orthorhombic HgO, +1.5% axial strain along [100] at fixed cross-section / rev-vdW-DF2 (remark: without LO-TO splitting) / maximum zone-center phonon frequency (no LO-TO splitting): 554 cm^-1
Be4FePb (F-43m) / DFT-PBEsol (remark: without LO-TO splitting) / maximum zone-center phonon frequency (no LO-TO splitting): 681 cm^-1
CdMg2Cl6 (C2/m, monoclinic) / PET-OMat-S+D3(BJ) (machine-learned potential) (remark: without LO-TO splitting) / maximum zone-center phonon frequency (no LO-TO splitting): 330 cm^-1
Pt2CoMgB (P4/mmm, tetragonal) / DFT-PBEsol (remark: without LO-TO splitting) / maximum zone-center phonon frequency (no LO-TO splitting): 621 cm^-1
Sr5Bi2OS (P4/mmm) / DFT-PBEsol (remark: without LO-TO splitting) / maximum zone-center phonon frequency (no LO-TO splitting): 320 cm^-1
Al2Ru2TaGe (I4/mmm, tetragonal) / PET-OMat-S (machine-learned potential) (remark: without LO-TO splitting) / maximum zone-center phonon frequency (no LO-TO splitting): 369 cm^-1
AuSbAs (P2_13, cubic) / PET-OMAD-S (machine-learned potential) (remark: without LO-TO splitting) / maximum zone-center phonon frequency (no LO-TO splitting): 194 cm^-1
RuNi2Ga (P4/mmm) / MACE-MPA-0 (machine-learned potential) (remark: without LO-TO splitting) / maximum zone-center phonon frequency (no LO-TO splitting): 228 cm^-1
MgTl2H4 (I4/mmm, tetragonal) / DFT-PBEsol (remark: without LO-TO splitting) / maximum zone-center phonon frequency (no LO-TO splitting): 1268 cm^-1
NpFe2Si2 (I4/mmm), +4.5% biaxial strain in the (001) plane, other dimensions held / MACE-MPA-0 (machine-learned potential) (remark: without LO-TO splitting) / maximum zone-center phonon frequency (no LO-TO splitting): 330 cm^-1
C8H16N2O8S2 (P-1, triclinic), pressurized to 4 GPa / rVV10 (remark: without LO-TO splitting) / maximum zone-center phonon frequency (no LO-TO splitting): 3277 cm^-1
Ge2Zn2STe3 (P4/mmm) / SevenNet-0 (machine-learned potential) (remark: without LO-TO splitting) / maximum zone-center phonon frequency (no LO-TO splitting): 185 cm^-1
In5IrHf (P4/mmm, tetragonal) / DFT-PBEsol (remark: without LO-TO splitting) / maximum zone-center phonon frequency (no LO-TO splitting): 188 cm^-1
Al2NiCo (P2_1/m, monoclinic) / DFT-PBEsol (remark: without LO-TO splitting) / maximum zone-center phonon frequency (no LO-TO splitting): 384 cm^-1
CsPo (F-43m, cubic) / PET-MAD-S 1.6 (machine-learned potential) (remark: without LO-TO splitting) / maximum zone-center phonon frequency (no LO-TO splitting): 50 cm^-1
Ca2KCsP2 (P4mm, tetragonal) / LDA+SOC (remark: without LO-TO splitting) / maximum zone-center phonon frequency (no LO-TO splitting): 258 cm^-1